crystal, space group, case, method, remark, result
ordered Si0.5Ge0.5, "R3m, no. 160", (11-20) plane strained biaxially by +0.5%, PET-OMat-S (machine-learned potential), -, E_strain 0.541 meV per atom; average in-plane stress (tensile positive) 0.810 GPa
Pb2FeNbO6, "Pmm2, no. 25", at the lattice parameters of Ba2FeNbO6, PBE, -, mean distance to the closest neighbouring atom 2.045 Å; ⟨d⟩ from the Pb site to its 12 NNs 2.927 Å
AgAsBr4, "R-3m, no. 166", -, PBE+D3(BJ), -, formation energy per atom -0.36 eV atom⁻¹
TaVN2, "P3m1, no. 156", -, PBEsol, -, a-axis lattice constant 3.059 Å; c 5.727 Å; D_calc 9.299 g/cm^3; mean distance to the closest neighbouring atom 1.894 Å; shortest bond length from Ta to its first coordination sphere 1.993 Å; d_max from Ta to its first coordination shell 2.105 Å
BaFe2TiO6, "R3, no. 146", "ε_[0001] = +2%, uniaxial", r2SCAN, -, net spin moment 0.00 μB per atom
SnSi3C2Ge2, Cm, +1% biaxial strain in the (010) plane, PBE, -, a-axis lattice constant 16.48 Å; lattice parameter b 3.048 Å; c 5.357 Å; D_calc 4.627 g/cm^3; mean distance to the closest neighbouring atom 2.098 Å; shortest bond length from Ge to its first coordination sphere 2.515 Å
TaHf5CN5, "P3m1, no. 156", -, PET-OMAD-S (machine-learned potential), -, V/N 11.4 Å^3/atom
HfCo4Al8, "I4/mmm, no. 139", "+4.5% biaxial strain parallel to (110), zero out-of-plane strain", LDA, -, N(E) within ~0.4 eV of E_F 0.673 states/eV per atom
SbSe3, "P4/mmm, no. 123", -, PBE+D3(BJ), doubtful, average Fermi velocity 10.56 10⁵ m/s
SnHfO4, "I41/a, no. 88", at the lattice parameters of SnGeO4, PBEsol, -, m_e* 0.41 mₑ
Y2ScAlO6, "P-6m2, no. 187", P = 9 GPa, MS2, -, harmonic average of the effective mass of holes over crystal directions 1.382 mₑ
TiSiC2, P3m1, P3m1 order with 38% unlike pairs, PBEsol, -, D_calc 3.585 g/cm^3; mean distance to the closest neighbouring atom 1.925 Å; a-axis lattice constant 3.197 Å; c 20.93 Å
Rb4ZrSe4, P-43m, +2% biaxial strain in the (110) plane, PET-OMat-S (machine-learned potential), -, E_strain 2.089 meV per atom; average in-plane stress (tensile positive) 0.406 GPa
InScZnO4, R3m, -3% uniaxial strain along [1-100], PBEsol, -, average lateral strain 1.179 %
ScYSi2O7, "C2, no. 5", -, PBEsol, -, V/N 12.1 Å^3/atom
LiMgPtSn, "F-43m, no. 216", -, WC, doubtful, average Fermi velocity 9.688 10⁵ m/s
MgGeN2, R-3m, -, LDA, -, harmonic average of the effective mass of holes over crystal directions 0.702 mₑ
potassium hexafluorogermanate (K2GeF6), "P-3m1, no. 164", -, PBEsol, -, static k value 7.5
MgZnO2, P3m1, -, vdW-DF-cx, -, V/N 12.1 Å^3/atom
Ru2Ga, "P63/mmc, no. 194", -, MACE-MPA-0 (machine-learned potential), -, softest optical mode frequency at q = 0 (negative if unstable) -83.67 1/cm
HfNb3N4, "Pmm2, no. 25", (010) plane strained biaxially by +1.5%, PBEsol, -, a-axis lattice constant 3.036 Å; lattice parameter b 5.438 Å; c 5.266 Å; D_calc 9.804 g/cm^3; mean distance to the closest neighbouring atom 2.207 Å; shortest bond length from N to its first coordination sphere 2.192 Å
GeSiO4, C2, -0.75% biaxial strain in the (001) plane, PET-MAD-S 1.6 (machine-learned potential), -, E_strain 0.395 meV per atom; average in-plane stress (tensile positive) -0.542 GPa
TiGeC2, "P63mc, no. 186", -, GW (G0W0@PBE), -, calculated bandgap energy 1.60 eV
Zn2AsI, "P3m1, no. 156", -, PBEsol, -, N(E) within ~0.2 eV of E_F 0.153 states/eV per atom; average Fermi velocity 5.070 10⁵ m/s